Calculated properties

formula & space group & method & remark & result \\
\hline
Sn2Mg5Ge2 & Cmce & r2SCAN meta-GGA & - & interband contribution to ε2 at 0.5 eV 48; interband contribution to ε2 at 0.75 eV 32; interband contribution to ε2 at 1 eV 25; interband contribution to ε2 at 1.25 eV 23; interband contribution to ε2 at 1.5 eV 35; interband contribution to ε2 at 2 eV 35 \\
Hg2Fr3F7 & I4/mmm & r2SCAN meta-GGA & - & average QTAIM atomic volume of Fr 38.5 Å³; average QTAIM atomic volume of Hg 17.5 Å³; average QTAIM atomic volume of F 15.5 Å³ \\
InCu2F6 & Pnnm & r2SCAN+U & - & Cu 3d orbital occupancy per atom 9.5; occupied Cu 3d band center relative to the valence band maximum -2.90 eV; In 5s orbital occupancy per atom 0.4; occupied In 5s band center relative to the valence band maximum -8.31 eV; In 5p orbital occupancy per atom 0.5; occupied In 5p band center relative to the valence band maximum -6.79 eV \\
Pa4CeN5 & R-3m & r2SCAN meta-GGA & - & mean atomic volume 15.3 Å^3/atom \\
Y2RhSi & Amm2 & r2SCAN meta-GGA & - & average QTAIM atomic volume of Y 16.5 Å³; average QTAIM atomic volume of Rh 28.8 Å³; average QTAIM atomic volume of Si 25.8 Å³ \\
ZnAuCu2 & P4/mmm & r2SCAN meta-GGA & - & density of states at the Fermi level 0.28 per eV per atom \\
AlV8 & I4/mmm & r2SCAN meta-GGA & metallic, and in good metals electrons carry most of the heat & bulk/shear modulus ratio 2.60; longitudinal acoustic velocity 6.03 km/s; transverse sound velocity 3.04 km/s; average elastic wave velocity vm 3.41 km/s; θD 424 K; minimum lattice contribution to the thermal conductivity 1.2 W/(m K) \\
La4Al13 & C2/m & r2SCAN meta-GGA & - & stiffness coefficient c11 136 GPa; stiffness coefficient c12 38.4 GPa; stiffness coefficient c13 31.4 GPa; stiffness coefficient c22 134 GPa; stiffness coefficient c23 44.8 GPa; stiffness coefficient c33 103 GPa \\